First-principles data

## PbGeSi (space group P-3m1)
DFT (r2SCAN) results
enthalpy of formation: 0.2 eV/atom

## NbWCo4 (space group #216)
MACE-MPA-0 (machine-learned potential) results
atomic volume: 12 A^3/atom

## CdHg3Mg4S2Se6 (space group #8)
DFT (r2SCAN) results
harmonic mean of the directional hole effective masses: 0.273 mₑ

## C30H36Br2N2O4 (space group #2)
r²SCAN+D3(BJ) results
calculated smallest valence-to-conduction band gap at the same k-point: 2.007 eV

## Pb2Ge5SeTe6 (space group #160)
DFT (PBEsol) results
lattice constant a: 4.228 Å
unit cell dimension c: 74.32 Å
crystal density: 7.023 g/cm^3
average nearest-neighbor distance: 2.912 Å

## AgInTe2 (space group I-42d)
PET-OMAD-S+D3(BJ) (machine-learned potential) results
enthalpy of formation: -0.1 eV/atom
observed: formation enthalpy -123 kJ/mol, or -0.3187 eV/atom

## GaAl2BAs4 (space group #44)
DFT (r2SCAN) results
electronic DOS in a window of about ±0.2 eV centered on the Fermi energy: 0.295 states/eV per atom

## Fe7Co (space group #139)
SevenNet-0 (machine-learned potential) results
remark: without LO-TO splitting
highest-frequency Γ mode without LO–TO splitting: 258 1/cm